DFT results

formula; space group; system; method; remark; result
ordered Mg0.25Hg0.75Te; P-43m; -; WC; -; mean atomic volume 35 Å3/atom
BiInNa2Se4; P2/m; -; DFT-HSE06; -; electron effective mass 0.19 mₑ
AuPt3Ru2V2; Fmmm; -; PBEsol+DMFT; -; "largest long-lived d-shell local moment in the paramagnetic state 0.553 μB; largest unscreened (instantaneous) d-shell local moment 1.942 μB; quasiparticle mass enhancement 1.356"
antiperovskite Ca3SnO; Pm-3m; +1.5% biaxial strain in the (111) plane, other dimensions held; DFT-r2SCAN; -; lowest zone-centre optic mode frequency (negative when imaginary) 96.02 cm-1
LuO3Y; Pnma; -; DFT-r2SCAN; -; theoretical direct band gap 4.970 eV
Ba2Bi3; Immm; -2% biaxial strain in the (001) plane; DFT-r2SCAN; -; "maximum first-shell bond length around barium 3.698 angstrom; strain component in the direction normal to (001) 0.927 %"
Al3As5B2; Imm2; on the lattice of Ga3B2As5; DFT (LDA); -; theoretical direct band gap 0.794 eV
Ca3GaO; Pm-3m; -; DFT-HSE06; doubtful: it includes the strain energy of another functional's geometry; heat of formation -1.4 eV atom⁻¹
AlGaInSb3; C2221; -; DFT (LDA); doubtful: it includes the strain energy of another functional's geometry; heat of formation -0.1 eV atom⁻¹
In5N3P2; R-3m; -; PET-OMat-S (machine-learned potential); -; heat of formation 0.3 eV atom⁻¹
MgZnSe2; P3m1; -2% uniaxial strain along [0001]; MACE-MPA-0 (machine-learned potential); -; mean atomic volume 25 Å3/atom
Nb3S10V; Pm; -; DFT-r2SCAN; doubtful: it includes the strain energy of another functional's geometry; energy of mixing ΔE_mix (reference states: V2S5 and Nb2S5, both in space group P21/m) 12.92 meV per atom
Al6CuGaLa2; P4mm; -; PET-OMat-S (machine-learned potential); without LO-TO splitting; highest optical phonon frequency at Γ 335 cm-1
Al3GaIn2P6; P31m; -; DSH; -; theoretical electronic band gap 2.5 eV
ordered Sr0.5Ca0.5S3; P-4; -; r2SCAN+D3(BJ); -; electron effective mass 0.61 mₑ
AsCa2PS6; R3; -; vdW-DF3-opt2; -; mean atomic volume 24 Å3/atom
CLa4S2; Cmmm; -; DFT-HSE06; -; mean atomic volume 28 Å3/atom
CNTi2; Pnnm; on the lattice of Zr2CN; DFT-r2SCAN; -; "average nearest-neighbor distance ⟨d_NN⟩ 2.054 angstrom; mean bond length between the Ti site and its 6 nearest neighbours 2.346 angstrom"
GaNbTiZr; Cmm2; -; rVV10; -; DOS near E_F (about ±0.4 eV) 1.097 states/eV per atom
Ba3MgO4; Cmmm; -; rigid-ion Morse (force field); without LO-TO splitting; highest optical phonon frequency at Γ 498 cm-1
B4TiV; Immm; -; DFT-PBEsol; -; "longitudinal sound velocity v_l (polycrystalline) 11.38 km/s; speed of sound (shear waves, polycrystal) 7.355 km/s; θ_D from the mean sound velocity 1201 K"
orthorhombic GeNi; -; -3% biaxial strain in the (001) plane; DFT-r2SCAN; -; "maximum first-shell bond length around nickel 2.921 angstrom; strain component in the direction normal to (001) 3.741 %"
bixbyite In2O3; Ia-3; +2.4% biaxial strain in the (001) plane; DFT-PBEsol; -; "strain energy E_s 10.81 meV per atom; half-trace of the in-plane stress tensor (compression negative) 5.395 GPa"
ScAgGa; P-6m2; +0.75% uniaxial strain along [1-100]; HISS; -; mean atomic volume 19 Å3/atom
NaLa2TaO6; P21/c; -1.6% biaxial strain in the (010) plane; r2SCAN+SOC; -; mean atomic volume 14 Å3/atom
Co3Mo4RuW2; Amm2; -; SevenNet-l3i5 (machine-learned potential); -; heat of formation 0.0 eV atom⁻¹
AsO3Sc; R3m; -; DFT (LDA); -; mean atomic volume 14 Å3/atom
2H-NbS2; -; +1.2% biaxial strain in the (0001) plane; GFN1-xTB (tight binding); doubtful: it relaxed to a cell whose proportions differ from the given one's by over 8%; "DOS near E_F (about ±0.2 eV) 1.468 states/eV per atom; strain energy E_s 2.635 meV per atom; half-trace of the in-plane stress tensor (compression negative) 1.664 GPa"
pyrite-type N2Si; -; +2.4% biaxial strain in the (001) plane; DFT-PBEsol; -; "strain energy E_s 20.22 meV per atom; half-trace of the in-plane stress tensor (compression negative) 17.47 GPa"
chalcopyrite As2MgSi; I-42d; -; DFT-r2SCAN; -; "second-order elastic constant C44 47.81 GPa; maximum zone-centre phonon frequency ω_max of the modelled cell 393.0 cm-1; ν_H 0.289; longitudinal sound velocity v_l (polycrystalline) 5.529 km/s; speed of sound (shear waves, polycrystal) 3.012 km/s; θ_D from the mean sound velocity 349.9 K"
CaGa2Pt4Sr3; C2; -; DFT-r2SCAN; -; "DOS near E_F (about ±0.4 eV) 0.413 states/eV per atom; maximum zone-centre phonon frequency ω_max of the modelled cell 211.6 cm-1; energy of mixing ΔE_mix (reference states: Ca2Pt2Ga and Sr2Pt2Ga, both in space group Immm) 7.777 meV per atom"
Cd2HgTe4Zn; P-4m2; -; DFT-PBEsol; -; mean atomic volume 33 Å3/atom